{"compound": "Ba₂LaAg₅Se₆", "space_group": "C2/m", "method": "AMSET without the carriers' screening of phonons (r²SCAN's bands fitted to HSE06's, with spin-orbit coupling)", "AMSET-calculated hole mobility μh at 600 K [cm²/(V s)]": 5, "p-type PF_max (AMSET, 600 K) [μW/(cm K²)]": 1.8, "p-type Seebeck coefficient S (10¹⁹ cm⁻³, 600 K, AMSET) [μV/K]": 358, "peak p-type ZT at 600 K with an assumed lattice thermal conductivity": 0.10, "hole mobility μh at 600 K along the second-highest-mobility axis (AMSET) [cm²/(V s)]": 3, "Fröhlich scattering rate for holes in the pristine material at 600 K [per ps]": 345.3}